Calculated properties

Ge2 La1 Pt2 Sc1 (10-10) surface (space group P-3m1), 15.1 Å slab
functional: GGA-PBEsol
average nearest-neighbor distance: 2.655 Å
separation of the film's two opposite outermost atomic planes: 13.94 Å
minimum nearest-neighbour distance: 2.439 Å